We ran PBEsol ΔSCF on r2SCAN+rVV10 geometries on an F atom (in C5HF6O2; bonded to C; 1.6 Å above the adsorbate-free surface's top heavy atom; one of 2 alike) of reacted hexafluoroacetylacetone (enol) (split into C5HF6O2 (on Y) and H (on O)) on fluorinated bixbyite Y2O3(111), with 3.1 bridging F per nm² (coverage 0.52 per nm²) (remark: its lab check passed, but had no case like this; other products may be lower) and found that its F 1s binding energy (referenced to the vacuum level of the adsorbate-free surface, calibrated to one measured line) is 693.50 eV.
When the reaction Ti-O + H2S → Ti-SH + H-O of one molecule with one Ti-O bond in amorphous TiO2 (lowest found in a search over such bonds) is calculated with rev-vdW-DF2 on r2SCAN+rVV10 geometries (remark: the same calculation in r2SCAN+rVV10 missed its lab check on reaction energies; a learned potential made the glass; the search is unsure in glasses with a metal; the attacked bond doesn't fully break; includes a lasting rearrangement of the glass), the reaction energy relative to the gas-phase molecule and the pristine glass (negative = exothermic) is 0.07 eV.
We ran r2SCAN+rVV10//rev-vdW-DF2 on HI adsorbed on the silicon-terminated (112) face of tetragonal MoSi2 already covered with 6.5 iodine atoms per square nanometer (1.24 nm² cell) (remark: the same calculation in rev-vdW-DF2 missed its lab check on clean surfaces; the surface itself rearranges; the layer has a lower arrangement that the search missed) and found that its chemisorption or physisorption energy (negative if bound) is -0.31 eV.
When vacancy-compensated Gd-doped Pca2₁ Hf0.75Zr0.25O2, Gd on 6.25% of cation sites and vacancies on 1.56% of O sites (stress-free, one quasi-random Hf23Zr7Gd2O63 cell, single domain, axis 1 the long one and 3 along the polarization as counted from fluorite) is calculated with hybrid DFT (HSE06) (remark: not checked against measurements), the elastic modulus C11 is 351 GPa, the elastic modulus C22 is 395 GPa, the elastic modulus C33 is 392 GPa, the elastic modulus C23 is 128 GPa, the elastic modulus C13 is 105 GPa and the elastic modulus C12 is 137 GPa.
We ran harmonic transition-state theory on rev-vdW-DF2 on the reaction SiHCl3* → SiCl3* + H* on Si-terminated NiSi2(111) precovered with 7.8 CO per nm² (1.15 nm² cell) (remark: this method missed its lab check on clean surfaces' barriers; the layer has a lower arrangement that the search missed; counts from the reactant's rearranged layer; the top may be too high, as its layer is in a higher form than the reactant's; the layer is metastable; only an estimate, as no saddle converged; may be too fast, as any rise to the separated fragments isn't counted) and found that its log10(s_r) at 300 °C, with s_r the reactive sticking coefficient without blocking by the layer is -15.7.
When an MFM capacitor at V = 0 (film: Pca21 Hf0.5Zr0.5O2 (001), both electrodes: TiN (111) with Ti termination) (8 cation planes thick, ordered alloy, rock-salt TiN strained to fit the film, abrupt single-domain model, polarization counted from cubic fluorite, with Nb in place of the metal of the electrode's first plane at its top interface, polarized away from the top interface) is calculated with LDA on r2SCAN+rVV10 geometries (remark: the same calculation in HSE06 missed its lab check; the film became distorted at an interface), the Φ_n (P pointing away from the interface) is 0.80 eV, the Schottky barrier for electrons Φ_Bn (P toward the contact) is 0.31 eV, the hole barrier height for polarization directed away from the interface is 3.15 eV and the Φ_p (P pointing toward the interface) is 3.64 eV.
When a Pca2_1 Hf0.5Zr0.5O2(111) ferroelectric capacitor with Pt(111) electrodes under short-circuit boundary conditions (6 cation planes thick, ordered alloy, fcc Pt strained to fit the film, abrupt single-domain model, polarization counted from cubic fluorite, with 1/2 O added and 1/2 H added for each outermost cation at its top interface, polarized toward the top interface) is calculated with LDA on r2SCAN+rVV10 geometries (remark: not checked against measurements; an electrode reconstructed), the internal electric field along the film normal (positive along the polarization) is 1.7 MV/cm.
When the gas-phase oxidative addition Ru(C2H5)Cp(CO) + HBr → RuH(C2H5)CpBr(CO) is calculated with ωB97M-V//ωB97X-D3(BJ), the Eckart transmission coefficient for the highest-energy transition state at 100 °C is 1.3, the Eckart transmission coefficient for the highest-energy transition state at 200 °C is 1.2, the Eckart transmission coefficient for the highest-energy transition state at 300 °C is 1.1 and the Eckart transmission coefficient for the highest-energy transition state at 400 °C is 1.1.
We ran r2SCAN+rVV10 on the reaction PH3(g) → PH2* + H* (dissociative adsorption; PH2 goes to the Ga atom and H to the As atom) at two top atoms that face each other across a trough (bare Ga and bare As) on clean GaAs(110) surface (1.35 nm² cell) and found that its R(P-Ga) in the transition-state geometry, new bond is 2.38 Å, its R(H-As) in the transition-state geometry, new bond is 1.66 Å, its TS bond length of the P–H bond that is cleaved is 1.98 Å and its lower bound on the imaginary frequency of the transition state is 389 cm-1.
When an O atom (bonded to C and Al, and to Ta of the surface) of intact adsorbed AlMe2(OiPr) on distorted, bare (100) slab of cubic TaN (coverage 0.65 per nm²) is calculated with PBEsol ΔSCF on r2SCAN+rVV10 geometries (remark: its lab check passed, but had no case like this; the thin slab distorts; the surface is metastable, as it has a lower form; the slab is probably too thin, so it may be 0.4 eV off), the BE(O 1s) relative to the Fermi edge with single-line experimental calibration is 532.74 eV.
We ran r2SCAN-D4/SMD//B3LYP-D4 with 12 explicit outer waters on [Cr(C2H3N3)(H2O)5]^3+ + C2H3N3 <=> [Cr(C2H3N3)2(H2O)4]^3+ + H2O (aqueous) (ligand, in any protonation state: 1,2,4-triazole) (remark: the same calculation in ωB97M-V/SMD missed its lab check; the method's mean absolute error on like measurements is 2.9 log units) and found that its log K for binding at 25 °C is 1.5.
When vacancy-compensated Mg-doped Pca2₁ HfO2, Mg on 6.25% of cation sites and vacancies on 3.12% of O sites ((111) film at +2% biaxial strain, one quasi-random Hf30Mg2O62 cell, uniform polarization reversal through the tetragonal structure) is calculated with DFT-PBEsol (remark: not checked against measurements; the tetragonal structure is distorted), the switching barrier E_b is 32.4 meV per formula unit, the energy offset of the reversed-polarization state from the starting state, without dopant migration is -4.8 meV per formula unit and the P_s along c (ΔP/2) is 42.8 μC/cm².
When In in solid solution in IrSi (iridium monosilicide) (space group Pnma, orthorhombic) (rich limits set by the pure elements or spontaneous vacancies, ignoring other compounds) is calculated with PBEsol on r2SCAN geometries (remark: not checked against measurements), the activation energy for interstitial diffusion at equilibrium under Ir-rich conditions, referenced to the most stable site is 4.44 eV and the activation energy for interstitial diffusion at equilibrium under Si-rich conditions, referenced to the most stable site is 4.53 eV.
We ran DFT (r2SCAN) on interstitial O in amorphous In-Ga-Zn oxide (In:Ga:Zn = 1:3:6) (at a site where it rests at charge 0 as a peroxide ion, with O bonded to Zn at 1.92 Å, Zn at 1.95 Å, Zn at 2.24 Å, and O bonded to Zn at 1.98 Å, Zn at 2.10 Å, Fermi level at the conduction band minimum, against ½O2) (remark: a learned potential made the glass; not checked against measurements, and a related check on crystals missed; one site in one model; includes a lasting rearrangement of the glass) and found that its energy required to form the defect in charge state -2 is -1.46 eV.
When the band of the wag of CH2 bonded to Al and C (mixed with the rock of CH3 bonded to C; 2 modes per cell) at the reacting site after the step O-H* + AlEt3 → O-AlEt2* + C2H6 on hydroxylated m-HfO2(-111) with 2.3 terminal and 2.3 bridging OH groups per nm² (1.3 nm² cell) is calculated with DFT-PBEsol (remark: such values missed their lab check in r2SCAN+rVV10; the product may have lower forms), the intensity-weighted average harmonic wavenumber is 1165 cm-1.
When layered hexagonal (held flat) AlN with Mg on 25% of the cation sites and Hf on 25% of the cation sites, with the dopants confined to every second basal plane (stress-free, Al24Mg12Hf12N48 cell) is calculated with DFT (r2SCAN) (remark: the same calculation in HSE06 missed its lab check), the theoretical band-gap energy (counting any defect levels) is 2.2 eV.
We ran DFT (r2SCAN) on Hf at the Ru position (Hf_Ru) in RuTi (space group Pm-3m, cubic) and found that its Bader charge on Hf is 0.54 e, its magnetic moment on the Hf atom is 0.69 μ_B, its relaxation volume is 8.3 Å³, its minimum Hf-Ti distance is 2.73 Å and its minimum Hf-Ru distance is 3.09 Å.
We ran rev-vdW-DF2 on the surface reaction AlH3Cl* → AlH2Cl* + H* on aluminum-terminated D023-ZrAl3(110) (remark: this method puts whole depositions too far uphill) and found that its energy of reaction with all species adsorbed separately is -0.31 eV.
When the vacancy-Hf pair (Va_Al–Hf_Al) in θ-aluminium oxide (space group C2/m, monoclinic) (charge -1, spin 1/2, on the Al site with 4 O at a mean 1.77 Å and the Al site with 6 O at a mean 1.93 Å, about Cs symmetry, nucleus: Al with 6 O at 1.84 to 1.97 Å, part of the defect, 3.48 Å from the atom with the most spin) is calculated with r2SCAN on HSE06 geometries, the aluminum-27 nuclear quadrupole coupling eQV_zz/h is 3.64 MHz and the net spin within the atom's Voronoi cell is 0.000 electrons.
When the reaction HfCpCl* → Hf(Cp)* + Cl* on Hf/N-terminated HfN(100) is calculated with harmonic transition-state theory on optB88-vdW//rev-vdW-DF2 (remark: the same calculation in rev-vdW-DF2 missed its lab check on barriers), the decadic logarithm of the forward rate coefficient in s⁻¹ at 200 °C is 1.0, the decadic logarithm of the forward rate coefficient in s⁻¹ at 300 °C is 3.1, the decadic logarithm of the forward rate coefficient in s⁻¹ at 400 °C is 4.6 and the lg(k_rev/s⁻¹) at 300 °C, site-normalised, unit coverages is 8.5.
We ran DFT (r2SCAN) on an ordered alloy with arsenic at a site fraction x = 1/8 on the silicon sublattice of Si (silicon) (space group Fd-3m, cubic) (neutral Si7As cell of symmetry P-43m) (remark: good to about 1 Å³) and found that its volume change per As atom relative to the pure host is 1.4 Å³.
When Zr-for-Ru substitution in amorphous Ru50Zr50 (mean over sites) is calculated with DFT (r2SCAN) (remark: not checked against measurements; a learned potential made the glass; only 2 sites gave a value; sites were chosen for an easy hop of the host's atom), the vacancy binding energy, E_b, with a neighbouring Ru vacancy (positive if attractive) is -0.31 eV.
When the elementary step RhCl(CO)2* → RhCl(CO)* + CO* over Rh(211) in the presence of 7.5 preadsorbed CH3 species per nm² (1.07 nm² cell) is calculated with harmonic transition-state theory on optB88-vdW//rev-vdW-DF2 (remark: the same calculation in rev-vdW-DF2 missed its lab check on clean surfaces' barriers; the layer rearranges into a higher form than its reference, and a lower one may exist; may be too fast, as any rise to the separated fragments isn't counted), the decadic logarithm of the forward rate coefficient in s⁻¹ at 200 °C is 8.6, the decadic logarithm of the forward rate coefficient in s⁻¹ at 300 °C is 9.4, the decadic logarithm of the forward rate coefficient in s⁻¹ at 400 °C is 9.9 and the log10(s_r) at 300 °C, with s_r the reactive sticking coefficient without blocking by the layer is 0.0.
We ran r2SCAN on HSE06 geometries on an Au interstitial defect (Au_i) in wurtzite gallium(III) nitride (space group P63mc, hexagonal) (charge 0, spin 1/2, about C1 symmetry, nucleus: Ga with 2 N at 1.90 to 1.91 Å, 1 Au at 2.29 Å and 3 Ga at 2.50 to 2.72 Å, part of the defect and with the most spin) (remark: the isotropic part lacks core polarization; in a test radical the isotropic part was over 25% off the all-electron value) and found that its isotropic hf interaction constant a of ⁶⁹Ga is 2879 MHz and its dipolar hyperfine coupling T(⁶⁹Ga) (A∥ = A_iso + 2T) is 90.6 MHz.
We ran HSE06 on r2SCAN geometries on an O atom (bonded to 3 In and 1 Zn; 3.57 Å from the defect) (the lower in coupling of 2 such) at an O vacancy (charge +2; the missing O was bonded to 3 In; nearest metals In at 2.0 Å, In at 2.5 Å, In at 3.4 Å, In at 3.5 Å and In at 3.7 Å) in amorphous In-Zn-O with In:Zn = 2:1 (remark: such values missed their lab check; a learned potential made the glass) and found that its ¹⁷O quadrupole coupling constant (C_Q) is 2.67 MHz.
When Ni at the La position (Ni_La) in A-lanthanum(III) oxide (charge -2, spin 1/2, about C1 symmetry, nucleus: Ni with 3 O at 1.94 to 2.10 Å and 2 La at 3.00 to 3.02 Å, part of the defect and with the most spin) is calculated with DD-PBE0 on HSE06 geometries (remark: transition-metal guests' couplings missed their lab check; much of the isotropic part may be the PAW potential's error; the orbital term is left out, and may be large), the A_iso(⁶¹Ni) is 51.2 MHz.
We ran harmonic transition-state theory on r2SCAN+rVV10//rev-vdW-DF2 on the reaction cyclo[C(CH3)CH2CH2CHCH]* → MeCpH* + H* on Si-terminated ZrSi2(021) (axes c < a < b) (MeCpH: 1-methylcyclopentadiene) (remark: the same calculation in rev-vdW-DF2 missed its lab check on barriers) and found that its decadic logarithm of the forward rate coefficient in s⁻¹ at 200 °C is 1.8, its decadic logarithm of the forward rate coefficient in s⁻¹ at 300 °C is 3.7, its decadic logarithm of the forward rate coefficient in s⁻¹ at 400 °C is 5.1 and its lg(k_rev/s⁻¹) at 300 °C, site-normalised, unit coverages is 1.4.
When the surface reaction AlH(CH3)2* → Al(CH3)2* + H* over NiAl(110) (Al/Ni termination) at an acac coverage of 2.4 per nm² (1.64 nm² cell, acac: acetylacetonate) is calculated with harmonic transition-state theory on optB88-vdW//rev-vdW-DF2 (remark: the same calculation in rev-vdW-DF2 missed its lab check on clean surfaces' barriers; the layer rearranges into a lower form than its reference), the lg(k_rev/s⁻¹) at 300 °C, site-normalised, unit coverages is 8.1.
We ran spin-polarized r2SCAN+rVV10 on geometries relaxed without spin on ferroelectric orthorhombic (Pca2_1) Hf0.5Zr0.5O2(001) sandwiched between RuAl(110) electrodes under short-circuit conditions (8 cation planes thick, ordered alloy, CsCl-type RuAl strained to fit the film, abrupt single-domain model, polarization counted from cubic fluorite, with 1/2 O added and 1/2 H added for each outermost cation at its top interface, polarized toward the top interface) (remark: not checked against measurements; includes any change in the interface's reconstruction) and found that its ΔE (stoichiometric to hydroxylated interface, O2 and H2 references, 0 K, uncorrected) is -4.55 eV per OH added.
We ran r2SCAN on HSE06 geometries on the Te-O pair (Te_P–O_P) in zinc-blende gallium(III) phosphide (charge +1, spin 1/2, about C1 symmetry, nucleus: Ga with 1 O at 1.95 Å, 2 P at 2.34 to 2.37 Å and 1 Te at 2.67 Å, 3.76 Å from the atom with the most spin) (remark: this charge is never the stable one; the isotropic part lacks core polarization; in a test radical the isotropic part was over 25% off the all-electron value) and found that its isotropic hf interaction constant a of ⁶⁹Ga is 120 MHz and its dipolar hyperfine coupling T(⁶⁹Ga) (A∥ = A_iso + 2T) is 4.47 MHz.
We ran rev-vdW-DF2 on AlClI3* dissociating to AlClI2* + I* on Al/Cu-terminated η2-CuAl(001) (b < c < a) (remark: this method puts whole depositions too far uphill) and found that its energy of reaction with all species adsorbed separately is -0.19 eV.
We ran RPBE//r2SCAN+rVV10 on the clean Au(111) surface after uptake of 20.6 F atoms/nm² (0.87 nm² cell) (remark: a rebuilt layer, which a real surface needn't reach; r2SCAN+rVV10 missed its lab check on level shifts) and found that its Φ is 7.26 eV and its work function change relative to the unmodified surface is 2.27 eV.